{"formula": "bcc Mo(110) / 7.5 C atoms per nm² / CsCl-type NiAl(110) junction", "case": "bottom layer named first, 9:6 surface-cell coincidence, residual strain ≤ 2.5%, close-packed rows at 16° to those of the preceding crystal", "xc": "r2SCAN", "remark": "this method missed its lab check; an idealized interface", "lowest work of separation over all cuts [J/m^2]": 3.29}
{"formula": "TiN(111), with a full layer of O in the places of the next N, and H on one O in three", "case": "Si atom (in C6H19N2Si, which has no bond to the surface; bonded to 2 N and 2 C) of reacted SiMe2(NMe2)2 (turned into C6H19N2Si (with H from the slab, with no bond to the surface)), coverage 1.08 per nm²", "xc": "r2SCAN+rVV10", "remark": "an idealized termination; other products may be lower", "length of the shortest silicon–nitrogen bond [Å]": 1.70, "longest Si–N bond [Å]": 1.85, "length of the shortest silicon–carbon bond [Å]": 1.84, "longest Si–C bond [Å]": 1.87, "perpendicular height above the outermost heavy atom of the adsorbate-free substrate [Å]": 3.6}
{"formula": "a-InGaZnO4 (cooling rate 3 K/ps)", "case": "In atom (bonded to 6 O; 3.39 Å from the defect) at interstitial H (charge -1; as a hydroxyl; nearest metals In at 2.5 Å, Zn at 2.6 Å, In at 2.6 Å, Ga at 2.8 Å and Zn at 2.8 Å)", "xc": "r2SCAN", "remark": "such values missed their lab check, which had only other elements; a learned potential made the glass; it may ionize in a larger cell; metals trap two of the electrons, and in HSE06 such forms are almost never as stable as charge +1; the sign means little, as η is near 1", "¹¹⁵In quadrupole coupling C_Q (eQV_zz/h) [MHz]": -152, "η (EFG)": 0.91}
{"formula": "bare W(110) versus amorphous Si3N4 with 4.3 NH2 and 4.3 NH per nm²", "case": "initial uptake of tetrakis(dimethylamido)hafnium after the inhibitor 1-hexyne (100 Pa; a full layer wherever it stays), precursor pressure of 10 Pa", "xc": "transition-state theory on rev-vdW-DF2//r2SCAN+rVV10 (no better than guessing on published processes)", "remark": "this method missed its lab check on sticking probabilities; first steps on ideal surfaces, not a film's selectivity; one patch of a glass that a learned potential made; the slab has a lower form; this approach missed its lab check on selectivity; uptake on W(110) is rough", "log10 of the uptake rate ratio of W(110) to Si3N4 at 150 °C": -60.3, "log10 of the uptake rate ratio of W(110) to Si3N4 at 250 °C": -48.8, "log10 of the uptake rate ratio of W(110) to Si3N4 at 350 °C": -40.9}
{"formula": "bare Si(001)-2×1 surface", "case": "reaction PH3(g) → PH2* + H* (dissociative adsorption; PH2 goes to the Si atom and H to the Ga atom) at the two atoms of one dimer (bare Si and bare Ga), 2.36 nm² surface cell", "xc": "r2SCAN+rVV10", "remark": "not checked against measurements; the adsorbed state is at another site", "energy of adsorption before reaction, with negative values for bound states [eV]": -1.22}
{"formula": "Al3Hf intermetallic", "sg": "I4/mmm, No. 139", "case": "Al_Hf-V_Hf pair, tetragonal D0_22-ordered, space group I4/mmm (No. 139)", "xc": "r2SCAN", "remark": "not checked against measurements; its lowest form is 2 × Hf vacancy plus Al interstitial", "ΔVm for basal-plane hops [Å3]": -1.3, "effective attempt frequency from the Vineyard formula, within the basal plane [THz]": 200, "absolute value of the imaginary vibrational frequency at the transition state for diffusion within the basal plane [THz]": 2.1}
{"formula": "Pca2₁ ZrO2 with 3.12% Ce on the cation sites", "case": "zero stress, one Zr31CeO64 special quasirandom structure (SQS)", "xc": "HSE06", "remark": "not checked against measurements", "computed energy gap (counting any defect levels) [eV]": 4.1}
{"formula": "amorphous oxide of Ga and Zn in the atomic ratio 2:1", "case": "O atom (neighbours Zn at 1.95 Å (which has 4 O), Zn at 2.03 Å (4 O), Zn at 2.04 Å (3 O), Zn at 2.19 Å (5 O); 2.46 Å from the defect) with the most spin in its sphere at interstitial H (charge 0; as H on metal; nearest metals Zn at 1.7 Å, Zn at 1.8 Å, Zn at 2.1 Å, Ga at 3.3 Å and Ga at 3.5 Å)", "xc": "LAK on r2SCAN geometries", "remark": "a learned potential made the glass; this form is never the stable one in HSE06", "s-projected atomic spin population (PAW sphere) [electrons]": 0.005, "spin-up minus spin-down p occupancy of the atom's PAW sphere [electrons]": 0.239}